Calculations on rutile MgF2 (P42/mnm) with Boltzmann equation in r2SCAN yield a relative coherence contribution to the lattice thermal conductivity at 300 K (BTE, r2SCAN) of 2.00 %, a κ$_{L}$ anisotropy (max/min) at 300 K from the r²SCAN phonon BTE of 1.60, a lowest directional κ$_{L}$ at 300 K (r2SCAN, phonon BTE) of 18.68 W/(m·K), an average relative linewidth ⟨Γ/ω⟩ at 300 K from the r2SCAN phonon Boltzmann equation of 1.20 % and a mean phonon thermal conductivity at 300 K calculated with the r2SCAN functional of 22.39 W/(m·K). Measurements on MgF2 (P42/mnm) find a thermal conductivity of 15 W/(m K) (293 K).
Calculations on Zn$_{3}$BeS$_{4}$ (zinc beryllium sulfide) (R3m, rhombohedral) with Boltzmann equation in r2SCAN+rVV10 yield a relative coherence contribution to the lattice thermal conductivity at 300 K (BTE, r2SCAN) of 1.69 %, a κ$_{L}$ anisotropy (max/min) at 300 K from the r²SCAN phonon BTE of 1.19, a lowest directional κ$_{L}$ at 300 K (r2SCAN, phonon BTE) of 17.75 W/(m·K), an average relative linewidth ⟨Γ/ω⟩ at 300 K from the r2SCAN phonon Boltzmann equation of 1.00 % and a mean phonon thermal conductivity κ$_{ph}$ at 300 K calculated using r2SCAN with van der Waals corrections of 20.05 W/(m·K).
With Boltzmann equation in r2SCAN, we obtain for half-Heusler DyNiBi a relative coherence contribution to the lattice thermal conductivity at 300 K (BTE, r2SCAN) of 0.69 %, a κ$_{L}$ anisotropy (max/min) at 300 K from the r²SCAN phonon BTE of 1.00, a lowest directional κ$_{L}$ at 300 K (r2SCAN, phonon BTE) of 10.48 W/(m·K), an average relative linewidth ⟨Γ/ω⟩ at 300 K from the r2SCAN phonon Boltzmann equation of 0.75 % and a mean phonon thermal conductivity at 300 K calculated with the r2SCAN functional of 10.5 W/(m·K).
Calculations on zinc-blende MgSe (F$\bar{4}$3m, cubic) with Boltzmann equation in r2SCAN yield a relative coherence contribution to the lattice thermal conductivity at 300 K (BTE, r2SCAN) of 1.00 %, a κ$_{L}$ anisotropy (max/min) at 300 K from the r²SCAN phonon BTE of 1.00, a lowest directional κ$_{L}$ at 300 K (r2SCAN, phonon BTE) of 26.86 W/(m·K), an average relative linewidth ⟨Γ/ω⟩ at 300 K from the r2SCAN phonon Boltzmann equation of 0.70 % and a mean phonon thermal conductivity at 300 K calculated with the r2SCAN functional of 26.9 W/(m·K).
With Boltzmann equation in r2SCAN, we obtain for laihunite (Fe$_{3}$Si$_{2}$O$_{8}$) a relative coherence contribution to the lattice thermal conductivity at 300 K (BTE, r2SCAN) of 7.90 % and a mean fractional phonon linewidth ⟨Γ/ω⟩ at T = 300 K from r²SCAN of 2.2 %.
With Boltzmann equation in r2SCAN+rVV10, we obtain for GeSb$_{2}$Se$_{4}$ (R3m, rhombohedral) a relative coherence contribution to the lattice thermal conductivity at 300 K (BTE, r2SCAN) of 19.11 %, an average relative linewidth ⟨Γ/ω⟩ at 300 K from the r2SCAN phonon Boltzmann equation of 5.54 % and a mean phonon thermal conductivity κ$_{ph}$ at 300 K calculated using r2SCAN with van der Waals corrections of 1.34 W/(m·K).
Calculations on orthorhombic CaTiO$_{3}$ (Pnma, orthorhombic) with Boltzmann equation in r2SCAN yield a relative coherence contribution to the lattice thermal conductivity at 300 K (BTE, r2SCAN) of 41.12 %, a maximum-to-minimum directional phonon thermal conductivity ratio at 300 K from the r²SCAN functional of 1.12, a lattice thermal conductivity along the least conductive direction at 300 K (r2SCAN) of 3.03 W/(m·K), a mean fractional phonon linewidth ⟨Γ/ω⟩ at T = 300 K from r²SCAN of 6.3 % and an average lattice thermal conductivity at 300 K from the Boltzmann transport equation with r2SCAN of 3.19 W/(m·K). When CaTiO3 (Pnma) is measured, the thermal conductivity is 4.7 W/(m K) (ceramic, 298 K, 2.2% porosity).
Calculations on MgHgSe$_{2}$ (magnesium mercury selenide) (Pmn2$_{1}$, orthorhombic) with Boltzmann equation in r2SCAN+rVV10 yield a relative coherence contribution to the lattice thermal conductivity at 300 K (BTE, r2SCAN) of 14.08 %, a κ$_{L}$ anisotropy (max/min) at 300 K from the r²SCAN phonon BTE of 2.47, a lowest directional κ$_{L}$ at 300 K (r2SCAN, phonon BTE) of 0.43 W/(m·K), an average relative linewidth ⟨Γ/ω⟩ at 300 K from the r2SCAN phonon Boltzmann equation of 6.11 % and a mean phonon thermal conductivity κ$_{ph}$ at 300 K calculated using r2SCAN with van der Waals corrections of 0.736 W/(m·K).
With Boltzmann equation in r2SCAN+rVV10, we obtain for Li$_{3}$P (lithium phosphide) (P6$_{3}$/mmc, hexagonal) (remark: relaxed again to a volume 11% larger than its try's) a relative coherence contribution to the lattice thermal conductivity at 300 K (BTE, r2SCAN) of 13.27 %, a κ$_{L}$ anisotropy (max/min) at 300 K from the r²SCAN phonon BTE of 1.07, a lowest directional κ$_{L}$ at 300 K (r2SCAN, phonon BTE) of 3.51 W/(m·K), an average relative linewidth ⟨Γ/ω⟩ at 300 K from the r2SCAN phonon Boltzmann equation of 5.63 % and an average lattice thermal conductivity at 300 K from the Boltzmann transport equation with r2SCAN of 3.69 W/(m·K).
Calculations on La$_{2}$O(CN$_{2}$)$_{2}$ (C2/c, monoclinic) with Boltzmann equation in r2SCAN yield a relative coherence contribution to the lattice thermal conductivity at 300 K (BTE, r2SCAN) of 8.16 %, a κ$_{L}$ anisotropy (max/min) at 300 K from the r²SCAN phonon BTE of 1.11, a lowest directional κ$_{L}$ at 300 K (r2SCAN, phonon BTE) of 3.37 W/(m·K), an average relative linewidth ⟨Γ/ω⟩ at 300 K from the r2SCAN phonon Boltzmann equation of 2.54 % and a mean phonon thermal conductivity at 300 K calculated with the r2SCAN functional of 3.53 W/(m·K).
Calculations on Cu$_{2}$Ga$_{2}$TeS$_{3}$ (C2, monoclinic) with Boltzmann equation in r2SCAN yield a relative coherence contribution to the lattice thermal conductivity at 300 K (BTE, r2SCAN) of 1.47 %, a κ$_{L}$ anisotropy (max/min) at 300 K from the r²SCAN phonon BTE of 1.24, a lowest directional κ$_{L}$ at 300 K (r2SCAN, phonon BTE) of 6.90 W/(m·K), a mean fractional phonon linewidth ⟨Γ/ω⟩ at T = 300 K from r²SCAN of 2.6 % and an average lattice thermal conductivity at 300 K from the Boltzmann transport equation with r2SCAN of 7.91 W/(m·K).
With Boltzmann equation in r2SCAN+rVV10, we obtain for chalcopyrite ZnGeSb$_{2}$ a relative coherence contribution to the lattice thermal conductivity at 300 K (BTE, r2SCAN) of 0.84 %, a κ$_{L}$ anisotropy (max/min) at 300 K from the r²SCAN phonon BTE of 1.04, a lowest directional κ$_{L}$ at 300 K (r2SCAN, phonon BTE) of 16.29 W/(m·K), an average relative linewidth ⟨Γ/ω⟩ at 300 K from the r2SCAN phonon Boltzmann equation of 0.63 % and an average lattice thermal conductivity at 300 K from the Boltzmann transport equation with r2SCAN of 16.76 W/(m·K).
Calculations on BiIn$_{2}$GaS$_{6}$ (bismuth indium gallium sulfide) (P2$_{1}$/m, monoclinic) with Boltzmann equation in r2SCAN+rVV10 yield a relative coherence contribution to the lattice thermal conductivity at 300 K (BTE, r2SCAN) of 9.47 %, a κ$_{L}$ anisotropy (max/min) at 300 K from the r²SCAN phonon BTE of 2.73, a lowest directional κ$_{L}$ at 300 K (r2SCAN, phonon BTE) of 1.31 W/(m·K), an average relative linewidth ⟨Γ/ω⟩ at 300 K from the r2SCAN phonon Boltzmann equation of 2.56 % and an average lattice thermal conductivity at 300 K from the Boltzmann transport equation with r2SCAN of 2.11 W/(m·K).
Calculations on RhAs2 (P21/c) with Boltzmann equation in r2SCAN yield a relative coherence contribution to the lattice thermal conductivity at 300 K (BTE, r2SCAN) of 0.00 %, a maximum-to-minimum directional phonon thermal conductivity ratio at 300 K from the r²SCAN functional of 1.21, a lattice thermal conductivity along the least conductive direction at 300 K (r2SCAN) of 25.18 W/(m·K), a mean fractional phonon linewidth ⟨Γ/ω⟩ at T = 300 K from r²SCAN of 0.2 % and an average lattice thermal conductivity at 300 K from the Boltzmann transport equation with r2SCAN of 28.55 W/(m·K).
Calculations on MgHgGe2P4 (I-4) with Boltzmann equation in r2SCAN+rVV10 yield a relative coherence contribution to the lattice thermal conductivity at 300 K (BTE, r2SCAN) of 1.35 %, a κ$_{lat}$ anisotropy (most conductive over least conductive direction) at T = 300 K in r2SCAN with a dispersion correction of 1.14, a lattice thermal conductivity along the least conductive direction at 300 K (dispersion-corrected r2SCAN) of 5.39 W/(m·K), a mean phonon Γ/ω (r2SCAN+vdW, 300 K) of 0.9 % and an average lattice thermal conductivity at 300 K from the Boltzmann transport equation with r2SCAN of 5.89 W/(m·K).
Calculations on Ca$_{5}$Nb$_{4}$O$_{15}$ (calcium niobium oxide) (P$\bar{3}$c1, trigonal) with Boltzmann equation in r2SCAN yield a relative coherence contribution to the lattice thermal conductivity at 300 K (BTE, r2SCAN) of 43.93 % and an average relative linewidth ⟨Γ/ω⟩ at 300 K from the r2SCAN phonon Boltzmann equation of 4.44 %.
Calculations on NaBaSbS$_{3}$ (P2$_{1}$/c, monoclinic) with Boltzmann equation in r2SCAN yield a relative coherence contribution to the lattice thermal conductivity at 300 K (BTE, r2SCAN) of 14.87 %, a κ$_{L}$ anisotropy (max/min) at 300 K from the r²SCAN phonon BTE of 1.28, a lowest directional κ$_{L}$ at 300 K (r2SCAN, phonon BTE) of 0.91 W/(m·K), an average relative linewidth ⟨Γ/ω⟩ at 300 K from the r2SCAN phonon Boltzmann equation of 4.24 % and a mean phonon thermal conductivity at 300 K calculated with the r2SCAN functional of 1.01 W/(m·K).
With Boltzmann equation in r2SCAN, we obtain for KScGe$_{2}$O$_{6}$ (C2/c, monoclinic) a relative coherence contribution to the lattice thermal conductivity at 300 K (BTE, r2SCAN) of 8.06 %, a κ$_{L}$ anisotropy (max/min) at 300 K from the r²SCAN phonon BTE of 1.21, a lowest directional κ$_{L}$ at 300 K (r2SCAN, phonon BTE) of 5.08 W/(m·K), an average relative linewidth ⟨Γ/ω⟩ at 300 K from the r2SCAN phonon Boltzmann equation of 1.60 % and a mean phonon thermal conductivity at 300 K calculated with the r2SCAN functional of 5.49 W/(m·K).
With Boltzmann equation in r2SCAN, we obtain for ZnBe3Se4 (P-43m) a relative coherence contribution to the lattice thermal conductivity at 300 K (BTE, r2SCAN) of 0.64 %, a κ$_{L}$ anisotropy (max/min) at 300 K from the r²SCAN phonon BTE of 1.00, a lowest directional κ$_{L}$ at 300 K (r2SCAN, phonon BTE) of 28.81 W/(m·K), a mean fractional phonon linewidth ⟨Γ/ω⟩ at T = 300 K from r²SCAN of 0.5 % and an average lattice thermal conductivity at 300 K from the Boltzmann transport equation with r2SCAN of 28.81 W/(m·K).
Calculations on KAlSb$_{4}$ (potassium aluminum antimonide) (Pnma, orthorhombic) with Boltzmann equation in r2SCAN yield a relative coherence contribution to the lattice thermal conductivity at 300 K (BTE, r2SCAN) of 5.58 %, a κ$_{L}$ anisotropy (max/min) at 300 K from the r²SCAN phonon BTE of 4.42, a lowest directional κ$_{L}$ at 300 K (r2SCAN, phonon BTE) of 0.66 W/(m·K), an average relative linewidth ⟨Γ/ω⟩ at 300 K from the r2SCAN phonon Boltzmann equation of 1.59 % and an average lattice thermal conductivity at 300 K from the Boltzmann transport equation with r2SCAN of 1.42 W/(m·K).
Calculations on BaLu$_{2}$O$_{4}$ (barium lutetium oxide) (Pnma, orthorhombic) with Boltzmann equation in r2SCAN yield a relative coherence contribution to the lattice thermal conductivity at 300 K (BTE, r2SCAN) of 5.61 %, a κ$_{L}$ anisotropy (max/min) at 300 K from the r²SCAN phonon BTE of 2.34, a lowest directional κ$_{L}$ at 300 K (r2SCAN, phonon BTE) of 4.68 W/(m·K), an average relative linewidth ⟨Γ/ω⟩ at 300 K from the r2SCAN phonon Boltzmann equation of 2.09 %, an average lattice thermal conductivity at 300 K from the Boltzmann transport equation with r2SCAN of 6.98 W/(m·K) and an isotropically averaged lattice contribution to the thermal conductivity for a crystallite size of 20 nm at 300 K (DFT, r2SCAN) of 2.93 W/(m·K).
Calculations on the Sr-Mg-Bi compound SrMg$_{2}$Bi$_{2}$ (P$\bar{3}$m1, trigonal) with Boltzmann equation in r2SCAN yield a relative coherence contribution to the lattice thermal conductivity at 300 K (BTE, r2SCAN) of 0.91 %, a κ$_{L}$ anisotropy (max/min) at 300 K from the r²SCAN phonon BTE of 1.07, a lowest directional κ$_{L}$ at 300 K (r2SCAN, phonon BTE) of 4.97 W/(m·K), a mean fractional phonon linewidth ⟨Γ/ω⟩ at T = 300 K from r²SCAN of 0.9 % and a mean phonon thermal conductivity at 300 K calculated with the r2SCAN functional of 5.2 W/(m·K).
Calculations on In$_{6}$Se$_{7}$ (indium selenide) (P2$_{1}$/m, monoclinic) with Boltzmann equation in r2SCAN+rVV10 yield a relative coherence contribution to the lattice thermal conductivity at 300 K (BTE, r2SCAN) of 42.27 % and a mean phonon Γ/ω (r2SCAN+vdW, 300 K) of 5.7 %.
Calculations on BaCa$_{2}$MgSi$_{2}$O$_{8}$ (P$\bar{3}$, trigonal) with Boltzmann equation in r2SCAN yield a relative coherence contribution to the lattice thermal conductivity at 300 K (BTE, r2SCAN) of 12.55 %, a κ$_{L}$ anisotropy (max/min) at 300 K from the r²SCAN phonon BTE of 1.23, a lowest directional κ$_{L}$ at 300 K (r2SCAN, phonon BTE) of 3.16 W/(m·K), a mean fractional phonon linewidth ⟨Γ/ω⟩ at T = 300 K from r²SCAN of 2.1 % and an average lattice thermal conductivity at 300 K from the Boltzmann transport equation with r2SCAN of 3.40 W/(m·K).